Within transition-state theory on r2SCAN+rVV10, the reaction [C2H5O]* + MoCl5 → Cl* + [C2H5O]MoCl4 at a full inhibitor layer of ethanol (bound by EtOH + OH* → C2H5O* + H2O; 5.4 per nm²) on amorphous Al$_2$O$_3$ with 7.2×10¹⁴ OH/cm² (1.11 nm² cell, gas at 10 Pa) (remark: not checked against measurements; from a constrained structure, not a true saddle; in the adsorbed product the ligand only bridges to the surface; one patch of a glass that a learned potential made; the slab has a lower form; with estimated vibrations) is found to have a log10 of the rate constant of the reverse reaction in s⁻¹ at 400 °C of 3.8.
Within PBEsol + Boltzmann transport with a constant mean free path, YNiAl (space group P$\bar{6}$2m, no. 189) (r2SCAN structure) (remark: the same calculation in r2SCAN missed its lab check; a component's sign depends on the scattering that is assumed; so anisotropic that a polycrystal's value can lie far from the mean) is found to have an initial slope dρ_H/dB of the ordinary Hall resistivity for B ∥ a at 295 K (negative if electron-like) of 0.752 ×10⁻¹⁰ m³/C, a low-field ordinary Hall coeff. (295 K, B ∥ c, n-type negative) of 0.134 ×10⁻¹⁰ m³/C and an orientation-averaged normal Hall coefficient at 295 K (low field, negative for n-type conduction) of 0.546 ×10⁻¹⁰ m³/C.
a-Al$_2$O$_3$/a-InGaZn$_4$O$_7$ interface with a nearby oxygen vacancy (6.7 Å into the amorphous InGaZn4O7 from interface 2, at a site bonded to 1 Ga + 1 In + 1 Zn) was studied in r2SCAN (remark: one site in one model; the glass itself may hold the carrier; not converged with the cell's size; a lower structure may be missing; the same calculation in HSE06 missed its lab check), where its (+2/0) charge transition level above the a-InGaZn$_4$O$_7$ VBM equals 0.90 eV.
An O atom (bonded to 2 In, 1 Ga and 1 Zn; 2.79 Å from the defect) at an O vacancy holding two H (charge 0; as two H on metals; the missing O was bonded to 2 In and 2 Zn; nearest metals Zn at 1.9 Å, In at 2.2 Å, Zn at 2.5 Å, In at 2.5 Å and Zn at 3.0 Å) in non-crystalline In–Ga–Zn oxide with [In]:[Ga]:[Zn] = 3:1:1 was studied in r2SCAN (remark: such values missed their lab check; a learned potential made the glass), where its ¹⁷O quadrupole coupling constant (C_Q) equals 1.66 MHz and its quadrupolar asymmetry equals 0.82.
Within transition-state theory on r2SCAN+rVV10, the reaction O-AlMe2* + H → O-AlMe(CH2)* + H2 (hydrogen abstraction by a radical; following O-H* + AlMe3 → O-AlMe2* + CH4; the grafted Al is bonded to one O and one OH of the surface) on alpha-cristobalite SiO$_2$ (101) surface, single silanol coverage 4.9 /nm² (1.63 nm² cell) (remark: not checked against measurements) is found to have a log10(rate/s⁻¹) per free site from the gas at 1 Torr, 100 °C of 4.8, a log10(rate/s⁻¹) per free site from the gas at 1 Torr, 200 °C of 4.8, a log10(rate/s⁻¹) per free site from the gas at 1 Torr, 300 °C of 4.9 and a log10(rate/s⁻¹) per free site from the gas at 1 Torr, 400 °C of 5.0.
Substitutional B on the Si site at the Lomer dislocation core in Si (elemental silicon) (space group Fd$\bar{3}$m, no. 227) (Burgers vector 1/2⟨110⟩, line along ⟨110⟩, glide plane (001), core structure: 5/7 ring, one defect per 15.4 Å of line) was studied in dielectric-dependent r2SCAN hybrid on r2SCAN geometries (remark: the same calculation in r2SCAN missed its lab check; may be wrong, to judge by measurements; the crystal between the cell's cores is strongly sheared), where its binding energy to the dislocation in charge state -1 (positive = attractive) equals 0.87 eV.
the reaction MoCp(CO)2(NO)* → Mo(cyclo[CCHCHCHCH])(CO)2(NO)* + H* on Mo(110) precovered with 11.4 H per nm² (1.75 nm² cell) was studied in optB88-vdW//rev-vdW-DF2 (remark: the same calculation in rev-vdW-DF2 missed its lab check on clean surfaces' barriers; an adsorbed state may be short-lived; the barrier may be too high, as the path starts above the reactants' lowest state), where its forward activation barrier from the adsorbed reactant equals 1.83 eV.
Substitutional Co on the Ti site at the maximum of the generalized stacking fault energy (GSFE) curve for 1/2[1$\bar{1}$0] slip on the (110) plane in TiN (titanium(III) nitride) (space group Fm$\bar{3}$m, no. 225) was studied in r2SCAN, where its Bader charge of Co at the site nearest the fault plane equals 0.86 e, its shortest interatomic distance from Co at the site adjacent to the fault plane (closest site) equals 1.948 Å, its QTAIM charge of Co at a site remote from the fault equals 0.97 e, its shortest bond length of Co in the bulk-like region away from the fault equals 2.15 Å and its relaxation volume at a bulk-like site far from the fault plane equals -0.6 Å3.
Within RPBE//rev-vdW-DF2, the reaction Sc(Me-amd)Cp2(g) + 23/4 [AlH(CH3)2]2(g) → Al3Sc(s) + 12/5 AlCp(g) + 61/10 Al(CH3)3(g) + 2 HCN(g) + 59/10 H2(g) + 47/10 CH4(g) (Me-amd: N,N'-dimethylacetamidinate) (remark: this method missed its lab check, putting depositions too far uphill) is found to have an electronic energy of reaction of 6.68 eV, a ΔG$_{rxn}$ (200 °C, each gas at 1 bar) of -3.23 eV, a ΔG$_{rxn}$ (300 °C, each gas at 1 bar) of -5.10 eV and a ΔG$_{rxn}$ (400 °C, each gas at 1 bar) of -6.97 eV.
Within r2SCAN, shear displacement of 1/3[11$\bar{2}$0] across the (0001) slip plane in TiSi$_2$ (titanium disilicide) (space group P6$_2$22, no. 180) (between atomic planes 2.19 Å apart) (remark: not checked against measurements) is found to have a γ$_{us}$ (normal relaxation only) of 1498 mJ/m², a normalized displacement at the GSFE curve maximum, with atoms relaxed only normal to the fault plane of 0.28 and a τ$_{max}$ (relaxed only along the normal) of 19.53 GPa.
Tricarbonyl(trimethylenemethane)ruthenium adsorbed on a full inhibitor layer of butanethiol (bound by BuSH + OH* → C4H9S* + H2O; 3.1 per nm²) on amorphous Ta$_2$O$_5$ with 4.7×10¹⁴ OH/cm² (1.27 nm² cell) was studied in rev-vdW-DF2//r2SCAN+rVV10 (remark: not checked against measurements; one patch of a glass that a learned potential made; the slab has a lower form), where its molecular ΔE$_{ads}$ (negative for binding) equals -0.55 eV.
Within PBEsol, Co-substituted m-phase Hf$_{0.5}$Zr$_{0.5}$O$_2$ (P21/c) with a Co cation fraction of 3.12% and a compensating O-vacancy fraction of 1.56% (stress-free, one quasi-random Zr16Hf15CoO63 cell) (remark: not checked against measurements) is found to have an energy relative to the polar orthorhombic Pca2_1 phase of -56.2 meV per formula unit.
The reaction Cu(TMEDA)* + I* → Cu vacancy + CuI(TMEDA)(g) (TMEDA = tetramethylethylenediamine) at a top Cu atom (originally bonded to 3 I) on CuI(110) (1.52 nm² cell) was studied in rev-vdW-DF2//r2SCAN+rVV10 (remark: not checked against measurements; includes a rearrangement of the surface; the vacancy's form may be peculiar to r2SCAN+rVV10), where its E$_{des}$(etch product) equals 2.32 eV.
Within HSE06 on r2SCAN geometries, an O atom (bonded to 1 In, 2 Ga and 1 Zn; 3.20 Å from the defect) at an O vacancy holding one H (charge -1; as H on metal; the missing O was bonded to 3 In; nearest metals In at 1.6 Å, In at 2.1 Å, In at 2.2 Å, Ga at 2.9 Å and Ga at 3.5 Å) in a-InGaZnO$_4$ model prepared by cooling at 3 K/ps (remark: such values missed their lab check; a learned potential made the glass; metals trap two of the electrons, and in HSE06 such forms are almost never as stable as charge +1) is found to have a ¹⁷O quadrupole coupling constant (C_Q) of -1.76 MHz.
Within RPBE on rescaled r2SCAN geometries, a suspended (110)-oriented film, 1.05 nm in thickness, of RuAl (ruthenium monoaluminide) (space group Pm$\bar{3}$m, no. 221) (5 atomic layers, with 7.9 F atoms/nm² adsorbed in an ordered layer on the top face) (remark: functionals differ widely on its moments) is found to have a largest local magnetic moment on any atom of 0.00 μ_B.
Within r2SCAN-D4/SMD//B3LYP-D4, H$_3$O⁺-promoted hydrolysis of the P-F bond of [PH(O)$_2$-F]⁻ in water (3 further explicit waters, etchant at 1 mol/L, associative path) (remark: this method missed its lab check; in ωB97M-V/SMD it lies below a neighboring minimum, so is no barrier from that side; probably too high, as the hydronium must stay beside the bond) is found to have a relative free energy of the second transition structure (H transfer) at 25 °C, with the sum of the isolated reactants set to zero of 68.5 kJ mol⁻¹.
C interstitial migration in TiAl$_3$ (titanium trialuminide) (space group I4/mmm, no. 139) (in the fastest direction, nearly isotropic, under 1 bar each of CH4 and H2, as if the solution stayed dilute and no compound formed) was studied in r2SCAN + harmonic transition-state theory (remark: not checked against measurements), where its log10 permeability in atoms/(m·s) at 100 °C equals -19.2 and its log10 permeability in atoms/(m·s) at 400 °C equals 1.8.
N interstitial migration in ordered Hf$_{0.5}$Zr$_{0.5}$O$_2$ (space group Pc, no. 7) (an ordered alloy, path: the lowest for long-range travel along one line, charge +3) was studied in r2SCAN (remark: a rival form or path lies close; not checked against measurements), where its lowest principal component of the activation elastic dipole tensor, transition state minus the orientation average of the ground state (positive if the crystal expands) equals -13.1 eV, its intermediate principal value of the saddle-point elastic dipole tensor relative to the orientation-averaged ground state (positive = expansive) equals 1.3 eV and its largest principal value of the saddle-point elastic dipole tensor relative to the orientationally averaged ground-state dipole tensor (positive for lattice expansion) equals 11.2 eV.
the gas-phase addition RuOF4 + NH3 → Ru(NH2)(OH)F4 was studied in transition-state theory with Eckart tunneling on r2SCAN-D4//ωB97X-D3(BJ) (remark: not checked against measurements; spin-contaminated; needs a change of spin, so may be far slower; may be far slower at low pressure), where its log10 of the HPL rate coefficient (cm³ molecule⁻¹ s⁻¹) on the triplet PES at 100 °C equals -21.3, its log10 of the HPL rate coefficient (cm³ molecule⁻¹ s⁻¹) on the triplet PES at 200 °C equals -19.7, its log10 of the HPL rate coefficient (cm³ molecule⁻¹ s⁻¹) on the triplet PES at 300 °C equals -18.4 and its log10 of the HPL rate coefficient (cm³ molecule⁻¹ s⁻¹) on the triplet PES at 400 °C equals -17.4.
Within HSE06 ΔSCF on r2SCAN+rVV10 geometries, a Si atom (in F3Si; bonded to 3 F, and to O of the surface) of reacted SiF4 (split into F3Si (on O and Zr) and F (on Zr)) on pristine ($\bar{1}$11) facet of m-ZrO$_2$ (coverage 0.75 per nm²) (remark: not checked against measurements; other products may be lower) is found to have a Si 2p3/2 binding energy shift relative to Si bonded to 4 F in gas-phase SiF$_4$ of -2.38 eV.
Within r2SCAN+rVV10, EtNH2 adsorbed on hydroxylated anatase TiO2(001), with 4.7 terminal OH per nm² (coverage 0.78 per nm², intact) (remark: the real surface's reconstruction is left out; at best metastable, as a reacted form is lower in r2SCAN+rVV10) is found to have a Bader charge on the adsorbate (net, positive for electron loss) of 0.15 e and a vacuum-level change caused by the adsorbate of -0.61 eV.
The initial uptake of bis(ethylcyclopentadienyl)ruthenium after the inhibitor acetylacetone (enol) (100 Pa; a layer with a one-molecule gap in each cell wherever it stays) on bare Co(0001) against SiOCH (modelled by methylated amorphous SiO$_2$ with 2.8 Si-CH$_3$ and 1.4 OH per nm²) (precursor at 10 Pa) was studied in transition-state theory on rev-vdW-DF2//r2SCAN+rVV10 (no better than guessing on published processes) (remark: this method missed its lab check on sticking probabilities; first steps on ideal surfaces, not a film's selectivity; one patch of a glass that a learned potential made; the limits are for a further step that takes 1 s or no time; the slab may have a lower form; this approach missed its lab check on selectivity; uptake on Co(0001) may be too high; uptake on SiOCH may be too high), where its lower bound on log10 of the ratio of uptake rates, Co(0001) to SiOCH, at 150 °C equals 15.4 and its upper limit of the log10 uptake-rate ratio Co(0001)/SiOCH at 150 °C equals 18.3.
Within r2SCAN with HSE06 band edges, C on N's site in wurtzite AlN (space group P63mc) (remark: this method missed its lab check on levels) is found to have a no-phonon line energy for electron trapping by the defect in charge state 0 of 3.72 eV, an E$_{rel}$ (e⁻ capture at q = 0) of 0.64 eV, a mean phonon energy ħω for electron capture at q = 0 of 83 meV, a lower-bound Huang-Rhys factor for capture of an electron by the defect with charge 0 of 7.7, a configuration-coordinate crossing-point barrier for electron capture by the 0 charge state of 3.72 eV and a full width at half maximum of the emission band at 300 K for electron capture at charge 0 of 0.56 eV.
The reaction RuCpEt(CO)2 → Ru(C5H5)(CO)2* + Et* (RuCpEt(CO)2 = dicarbonyl(cyclopentadienyl)(ethyl)ruthenium) on amorphous HfO2 with 6.7 OH per nm² (1.19 nm² cell) was studied in r2SCAN+rVV10 (remark: a structure isn't fully relaxed; one patch of a glass that a learned potential made; the saddle may be that of another motion), where its Ru–O separation at the saddle point for the bond that forms equals 2.85 Å, its C–Hf separation at the saddle point for the bond that forms equals 2.41 Å, its d$_{TS}$(Ru–C) of the bond cleaved in the reaction equals 3.39 Å and its TS imaginary frequency (lower bound) equals 81 cm-1.
Within LAK on r2SCAN geometries, an O atom (bonded to 3 Zn; 3.86 Å from the defect) at an O vacancy (charge +2; the missing O was bonded to 4 Zn; nearest metals Zn at 1.9 Å, Zn at 2.4 Å, Zn at 2.7 Å, Zn at 2.8 Å and Ga at 3.1 Å) in amorphous gallium zinc oxide with an atomic Ga:Zn ratio of 1:5 (remark: such values missed their lab check; a learned potential made the glass; includes a lasting rearrangement of the glass) is found to have a ¹⁷O quadrupole coupling constant (C_Q) of 4.71 MHz.
a polar Pca2_1 Hf$_{0.5}$Zr$_{0.5}$O$_2$(001) slab between the (110) faces of two tungsten electrodes shorted together (8 cation planes thick, ordered alloy, at +1% biaxial strain, bcc W strained to fit the film, abrupt single-domain model, polarization counted from cubic fluorite) was studied in PBEsol on r2SCAN+rVV10 geometries (remark: not checked against measurements), where its E$_⊥$ in the film (normal to the film plane, negative if opposing P) equals 1.5 MV/cm.
Within r2SCAN+rVV10, the reaction Si-N + HCl → Si-Cl + H-N of one molecule with one Si-N bond in amorphous SiCN:H dielectric whose H atomic fraction is 39% (represented by Si$_{36}$N$_{22}$C$_{28}$H$_{54}$) (at one 1.77 Å bond picked for a low transition state, with the attacked Si bonded to 1 H, 1 N and 2 C, and the leaving N to 1 H and 2 Si at angles of 114° and 121° to the bond, at the transition state) (remark: the glass is a bond-switching model; the highest of 2 saddles; a higher saddle may lie on the way) is found to have an imaginary frequency ν‡ with the rest of the glass network frozen of 46 cm-1, a leaving-group distance d(Si–N_lg) at the attacked Si of 1.81 Å, a Si···Cl separation of the attacked centre and the guest molecule's Cl of 3.31 Å, a Cl(molecule)–H(transferred) distance of 1.37 Å and a N···H distance (leaving atom to transferred atom) of 1.74 Å.
the reaction CoCp(CO)* → Co(Cp)* + CO* on Co(0001) was studied in harmonic transition-state theory on optB88-vdW//rev-vdW-DF2 (remark: the same calculation in rev-vdW-DF2 missed its lab check on barriers; the saddle has no imaginary mode on a rigid slab; the barrier may be far too high, as the path may not begin at the reactant's lowest pose; an earlier saddle may be higher), where its 200 °C forward rate constant, log10(k/s⁻¹) equals 4.8, its 300 °C forward rate constant, log10(k/s⁻¹) equals 6.2, its 400 °C forward rate constant, log10(k/s⁻¹) equals 7.2 and its lg(k$_{rev}$/s⁻¹) at 300 °C, site-normalised, unit coverages equals 6.3.
Within scalar-relativistic r2SCAN, the B–V pair (neutral atoms, isolated) (lowest electronic state found) is found to have a HOMO eigenvalue at an interatomic distance of 1.4 Å of -3.76 eV, a HOMO eigenvalue at an interatomic distance of 1.5 Å of -3.83 eV and a HOMO eigenvalue at an interatomic distance of 1.6 Å of -3.70 eV.
Within PBE0-D3(BJ)//ωB97X-D3(BJ), the gas-phase addition of CH$_4$ to OsO$_4$ to form OsO$_2$(CH$_3$O)(OH) (remark: not checked against measurements) is found to have a ΔH$_r$(T = 298 K) of -35.4 kJ mol⁻¹.
Randomly distributed substitutional B on Si sites in WSi$_2$ (tungsten silicide) (space group I4/mmm, no. 139) (3.2 per 100 lattice sites, or 5% of the Si sites) was studied in PBEsol, where its r.m.s. atomic displacement √⟨u²⟩ relative to the lattice sites equals 0.04 Å and its largest principal strain against the perfect crystal at equal volume (in any cell, uncertain by up to 2 points) equals 0.4 %.
Within RPBE, Al_6 cluster on bare TaN(100) with a distorted cubic structure of the substrate (unreacted with the surface) (remark: the same calculation in r2SCAN+rVV10 missed its lab check; a larger cell may hold a lower, longer shape; a soft, vacancy-free slab, unlike the real crystal) is found to have an energy of the heaped or upright form less the flat-lying form of -0.29 eV.